Calculated properties

Formula, Case, Theory, Remark, Shortest edge of the pseudocubic cell [Å], Middle edge of the pseudocubic cell [Å], Longest edge of the pseudocubic cell [Å]
antipolar orthorhombic (Pbca) ZrO2 with La on 6.25% of the cation sites and Ta on 6.25% of the cation sites, "clamped to the polar phase's (001) plane at -2% biaxial strain, in its own lowest orientation, one quasi-random Zr28La2Ta2O64 cell", DFT-LDA, not checked against measurements, 4.951, 5.125, 5.233